Computed values

Task: estimate the ωB97X-D3(BJ) result for the transition state of the gas-phase protolysis Cu(iPr-amd) + (CH3)2NNH2 → Cu(CH3N(CH3)NH) + HiPr-amd (singlet path; HiPr-amd: N,N'-diisopropylacetamidine, iPr-amd: N,N'-diisopropylacetamidinate).
Answer: length of the breaking Cu–N bond 1.92 Å, Mayer bond index of the breaking Cu···N bond 0.60, length of the breaking H–N bond 1.32 Å, Mayer bond index of the breaking H···N bond 0.56, distance between the Cu and N atoms of the bond being made 1.94 Å and MBO of the forming Cu–N bond 0.68